HgZnSSe (space group R3m), -2% uniaxial strain along [11-20] | GGA-PBEsol | average lateral strain: 0.672 %
OsHfSi (space group P-62m), -1.2% uniaxial strain along [11-20] | r²SCAN | average lateral strain: 0.368 %